Calculated properties

compound & space group & case & functional & remark & result \\
\hline
tetragonal Ta$_{2}$Ni$_{3}$ & #129 & - & r2SCAN+rVV10 & - & electronic DOS in a window of about ±0.2 eV centered on the Fermi energy 0.433 states/eV per atom \\
Pd$_{4}$Cu$_{3}$Ga$_{2}$ & - & (10-10) thin film, thickness ≈ 7 Å, indices referred to the ordered cell & GGA-PBEsol & - & electronic DOS in a window of about ±0.2 eV centered on the Fermi energy 0.375 states/eV per atom \\
tetragonal ZrTa$_{2}$N(100) surface & #129 & 9.9-Å-thick slab & r2SCAN+SOC & - & electronic DOS in a window of about ±0.2 eV centered on the Fermi energy 0.669 states/eV per atom \\
cubic TiAu$_{2}$Al & #225 & - & r²SCAN & - & electronic DOS in a window of about ±0.2 eV centered on the Fermi energy 0.467 states/eV per atom; average Fermi velocity 4.621 10⁵ m/s \\
tetragonal BaPd$_{4}$Ge$_{4}$(001) surface & #87 & 9.5-Å-thick slab & WC & - & electronic DOS in a window of about ±0.2 eV centered on the Fermi energy 0.600 states/eV per atom \\
tetragonal Cs$_{3}$PtO$_{4}$(100) surface & #139 & 6.7-Å-thick slab & r²SCAN & - & electronic DOS in a window of about ±0.2 eV centered on the Fermi energy 1.375 states/eV per atom \\
tetragonal BaCuBiAs(100) surface & #129 & 4.4-Å-thick slab & HSE & doubtful & electronic DOS in a window of about ±0.2 eV centered on the Fermi energy 0.335 states/eV per atom \\
Cu2Zn3 & Fdd2 & (100) surface, 4.3 Å film & GGA-PBEsol & doubtful & electronic DOS in a window of about ±0.2 eV centered on the Fermi energy 0.328 states/eV per atom \\
orthorhombic Fe$_{2}$NiTe$_{2}$ & #72 & free-standing 2D crystal, 2 layers thick & r2SCAN+rVV10 & - & electronic DOS in a window of about ±0.2 eV centered on the Fermi energy 0.615 states/eV per atom; spin polarization P close to the Fermi level -30.65 %; largest on-site spin moment 3.118 Bohr magnetons \\
orthorhombic Ta$_{5}$Rh(010) surface & #65 & 6.8-Å-thick slab & r²SCAN & - & electronic DOS in a window of about ±0.2 eV centered on the Fermi energy 0.993 states/eV per atom \\
tetragonal V$_{4}$Fe$_{5}$Ga & #123 & - & GGA-PBEsol & - & electronic DOS in a window of about ±0.2 eV centered on the Fermi energy 1.081 states/eV per atom; spin polarization P close to the Fermi level 59.23 %; largest on-site spin moment 0.955 Bohr magnetons \\
tetragonal Ba$_{3}$Sr$_{4}$(101) surface & #139 & 14.2-Å-thick slab & HSE & - & electronic DOS in a window of about ±0.2 eV centered on the Fermi energy 1.255 states/eV per atom \\
Ti4TaAl5 & P2/m & (110) surface, 10.3 Å film & v2-sregTM & - & electronic DOS in a window of about ±0.2 eV centered on the Fermi energy 0.913 states/eV per atom \\
tetragonal ZrRhAu(100) surface & #107 & 8.5-Å-thick slab & HSE & - & electronic DOS in a window of about ±0.2 eV centered on the Fermi energy 0.420 states/eV per atom \\
tetragonal Au$_{4}$Al(110) surface & #87 & 10.2-Å-thick slab & r2SCAN+SOC & doubtful & electronic DOS in a window of about ±0.2 eV centered on the Fermi energy 0.246 states/eV per atom \\
ScPd2Cu & I4/mmm & (100) surface, 6.0 Å film & HSEsol & doubtful & electronic DOS in a window of about ±0.2 eV centered on the Fermi energy 0.293 states/eV per atom \\
CoAuIn3 & P3m1 & - & optB88-vdW & - & electronic DOS in a window of about ±0.2 eV centered on the Fermi energy 0.342 states/eV per atom \\
WRh$_{8}$ & - & (110) thin film, roughly 11 Å in thickness, a {100} face of the cubic parent, outermost rhodium substituted with palladium & LDA & - & electronic DOS in a window of about ±0.2 eV centered on the Fermi energy 0.938 states/eV per atom \\
cubic YAuAgAl(110) surface & #216 & 9.5-Å-thick slab & optB88-vdW & - & electronic DOS in a window of about ±0.2 eV centered on the Fermi energy 0.540 states/eV per atom \\
hexagonal BaPdP(11-20) surface & #187 & 4.2-Å-thick slab & r²SCAN & doubtful & electronic DOS in a window of about ±0.2 eV centered on the Fermi energy 0.898 states/eV per atom \\
tetragonal CaPt$_{2}$AlSi(100) surface & #129 & 8.3-Å-thick slab & HSE12 & - & electronic DOS in a window of about ±0.2 eV centered on the Fermi energy 0.328 states/eV per atom \\
tetragonal SrCuGa$_{2}$Al(100) surface & #119 & 4.2-Å-thick slab & HSE & - & electronic DOS in a window of about ±0.2 eV centered on the Fermi energy 0.423 states/eV per atom \\
hexagonal La$_{3}$Ir$_{2}$PtSn$_{3}$(10-10) surface & #189 & 13.0-Å-thick slab & r²SCAN & - & electronic DOS in a window of about ±0.2 eV centered on the Fermi energy 0.525 states/eV per atom \\
tetragonal ordered InP$_{0.2}$As$_{0.8}$(110) surface & #139 & 11.2-Å-thick slab & HSE & doubtful & electronic DOS in a window of about ±0.2 eV centered on the Fermi energy 0.520 states/eV per atom \\
CrMn2Ni & Fm-3m & (110) surface, 4.0 Å film & r²SCAN & - & electronic DOS in a window of about ±0.2 eV centered on the Fermi energy 0.754 states/eV per atom; spin polarization P close to the Fermi level -18.13 %; largest on-site spin moment 4.029 Bohr magnetons \\
L12 Fe$_{3}$Ni(111) surface & - & 4.0-Å-thick slab & GGA-PBEsol & - & electronic DOS in a window of about ±0.2 eV centered on the Fermi energy 1.150 states/eV per atom; spin polarization P close to the Fermi level -71.70 %; largest on-site spin moment 2.684 Bohr magnetons \\
ZrRhCuIn & F-43m & (110) surface, 6.8 Å film & WC & - & electronic DOS in a window of about ±0.2 eV centered on the Fermi energy 0.675 states/eV per atom \\
cubic CaYAuAg(110) surface & #216 & 10.1-Å-thick slab & HSE & - & electronic DOS in a window of about ±0.2 eV centered on the Fermi energy 0.566 states/eV per atom \\
tetragonal CoIn$_{2}$(101) surface & #140 & 10.5-Å-thick slab & HSE & doubtful & electronic DOS in a window of about ±0.2 eV centered on the Fermi energy 0.364 states/eV per atom \\
tetragonal Ta$_{2}$MoCo & #123 & - & vdW-DF-C09 & - & electronic DOS in a window of about ±0.2 eV centered on the Fermi energy 0.815 states/eV per atom; average Fermi velocity 3.373 10⁵ m/s \\
rhombohedral CaZn(11-20) surface & #166 & 6.5-Å-thick slab & GGA-PBEsol & - & electronic DOS in a window of about ±0.2 eV centered on the Fermi energy 0.890 states/eV per atom \\
rhombohedral Zr$_{2}$Nb$_{2}$C$_{3}$(11-20) surface & #166 & 4.8-Å-thick slab & GGA-PBEsol & - & electronic DOS in a window of about ±0.2 eV centered on the Fermi energy 0.834 states/eV per atom \\